First-principles data

Task: estimate the PBEsol result for a (110)-oriented surface of Ca₂PtPd (Fm3̄m) (9.7 Å thick layer).
Answer: vacuum work function 3.1 eV

Task: estimate the PBEsol result for Cu-site Se (SeCu) (site 1 of 3) in Cu₃Mo₂O₉ (P1̄) (on 1 of 6 sublattice sites).
Answer: DOS within ~0.4 eV of E_F 0.236 states/eV per atom, spin polarization around the Fermi energy -34.07 %, net magnetic moment of the simulation cell (spin only) 2.993 μ_B and highest spin moment of any atom 0.484 μ_B